{"compound": "C3H6CrN2O6", "space_group": "P2_1/m", "method": "r2SCAN meta-GGA", "one-third of the trace of the high-frequency dielectric tensor": 2.892, "isotropically averaged refractive index n(λ → ∞)": 1.700}
{"compound": "C16H22S8", "space_group": "P-1", "method": "r²SCAN+D3(BJ)", "remark": "doubtful", "one-third of the trace of the high-frequency dielectric tensor": 3.660, "isotropically averaged refractive index n(λ → ∞)": 1.913}
{"compound": "TiGeO4", "space_group": "Cmmm", "method": "DFT (PBEsol)", "remark": "doubtful", "one-third of the trace of the high-frequency dielectric tensor": 5.978, "isotropically averaged refractive index n(λ → ∞)": 2.445}
{"compound": "CuBGe4N4", "space_group": "P-43m", "method": "DFT (PBEsol)", "one-third of the trace of the high-frequency dielectric tensor": 8.752, "isotropically averaged refractive index n(λ → ∞)": 2.958, "birefringence Δn (n_e − n_o)": 0.000}
{"compound": "Na3VTe4", "space_group": "P-43m", "method": "DFT (PBEsol)", "remark": "doubtful", "one-third of the trace of the high-frequency dielectric tensor": 3.055, "isotropically averaged refractive index n(λ → ∞)": 1.748}
{"compound": "double perovskite Ba2MgUO6", "system": "+3% (111) biaxial strain", "method": "PBEsol+D4", "one-third of the trace of the high-frequency dielectric tensor": 4.362, "isotropically averaged refractive index n(λ → ∞)": 2.088, "birefringence Δn (n_e − n_o)": -0.011}
{"compound": "RbUO3Cl", "space_group": "P2_1/m", "system": "uniaxial strain ε = +3% along [100]", "method": "SG4", "one-third of the trace of the high-frequency dielectric tensor": 3.494, "isotropically averaged refractive index n(λ → ∞)": 1.869}
{"compound": "KTlIn2ICl3", "space_group": "Pm", "method": "DFT (PBEsol)", "one-third of the trace of the high-frequency dielectric tensor": 5.465, "isotropically averaged refractive index n(λ → ∞)": 2.338}